DFT results

Formula; Symmetry; Functional; Remark; Theoretical band-gap energy [eV]
rhombohedral Cs₃Bi₂V₃O₁₂; R3c, No. 161; G0W0 with spin-orbit coupling; -; 4.84
rhombohedral ZnGa₂GeO₆; R3, No. 146; HSE06; -; 4.12
rhombohedral TmBN₂; R3̄m, No. 166; HSE06; 4f levels left out; 4.03
rhombohedral CuBe₃AlO₅; R3m, No. 160; r²SCAN+U; -; 3.27